Calculated properties

CdO, sheet by DFT (PBE) → heat of formation -0.72 eV/atom
rhombohedral SnZrPb₂O₆ (R3m, no. 160) by DFT-LDA → heat of formation -2.31 eV/atom
MgIr2O4 (Fd-3m) by DFT (PBE) → heat of formation -1.12 eV/atom
trigonal Hf₂ZrPb₃O₉ (P-3m1, no. 164) by r2SCAN+rVV10 → heat of formation -2.76 eV/atom
orthorhombic Sn₂NiPd (Pmn2₁, no. 31) by DFT (PBEsol) → heat of formation -0.39 eV/atom
orthorhombic ordered InSbSe₁.₅Te₁.₅ (Imm2, no. 44) by DFT-LDA → heat of formation -0.19 eV/atom
romarchite (SnO), initial structure: P4/nmm by vdW-DF → heat of formation -1.44 eV/atom [lab value: formation enthalpy -68.4 kcal/mol (single crystal, 298 K)]
W3MoO12 (Pmm2) by r2SCAN meta-GGA → heat of formation -2.24 eV/atom